First-principles data

r²SCAN on HSE06 geometries gives an In–F defect pair (In_Hf–F_O) in monoclinic hafnium oxide (charge +1, spin 1/2, on the O site with 3 Hf at a mean 2.08 Å, about C1 symmetry, nucleus: O with 3 Hf at 2.04 to 2.19 Å, 2.77 Å from the atom with the most spin) a net spin within the atom's Voronoi cell of 0.065 electrons.